First-principles data

| Crystal | Symmetry | Theory | Result |
|---|---|---|---|
| CaMgAgAuZn | C2221 | DFT-r2SCAN | mass per unit volume 6.826 g/cm^3; mean nearest-neighbour distance 2.794 Å; unit cell dimension a 5.845 Å; lattice parameter b 12.43 Å; c-axis length 5.823 Å; average distance d_avg from Au to the 5 nearest atoms 2.698 Å |
| B5N4Sb | I-4m2 | DFT-r2SCAN | mass per unit volume 4.680 g/cm^3; mean nearest-neighbour distance 1.676 Å; unit cell dimension a 2.610 Å; c-axis length 24.15 Å; mean distance between the antimony site and the 4 closest atoms 2.610 Å |
| Ag2Ga2SeTe3 | C2 | DFT-HSE06 | mass per unit volume 5.771 g/cm^3; mean nearest-neighbour distance 2.579 Å; unit cell dimension a 13.31 Å; lattice parameter b 6.335 Å; c-axis length 6.256 Å; β angle of the conventional unit cell 117.0 deg |
| LaSi2NbO8 | I-4m2 | DFT-r2SCAN | mass per unit volume 4.854 g/cm^3; mean nearest-neighbour distance 1.740 Å; unit cell dimension a 6.889 Å; c-axis length 5.997 Å; mean distance between the lanthanum site and the 8 closest atoms 2.394 Å |
| Cs2OsO2Br4 | C2/m | DFT-r2SCAN | mass per unit volume 4.505 g/cm^3; mean nearest-neighbour distance 2.440 Å; unit cell dimension a 12.71 Å; lattice parameter b 7.628 Å; c-axis length 7.624 Å; β angle of the conventional unit cell 126.3 deg |
| Ag2HgSiO4 | I-42m | DFT-r2SCAN | mass per unit volume 7.285 g/cm^3; mean nearest-neighbour distance 1.893 Å; unit cell dimension a 4.720 Å; c-axis length 10.40 Å; mean distance between the mercury site and the 4 closest atoms 2.247 Å |
| Cd3Mg3S2Se4 | P3m1 | DFT-r2SCAN | mass per unit volume 4.148 g/cm^3; mean nearest-neighbour distance 2.547 Å; unit cell dimension a 4.218 Å; c-axis length 20.53 Å; mean distance between the magnesium site and the 4 closest atoms 2.549 Å |
| KCaI2Br | P1 | DFT-HSE06 | mass per unit volume 3.179 g/cm^3; mean nearest-neighbour distance 3.081 Å; unit cell dimension a 7.947 Å; lattice parameter b 8.041 Å; c-axis length 8.939 Å; average distance d_avg from Br to the 4 nearest atoms 3.211 Å |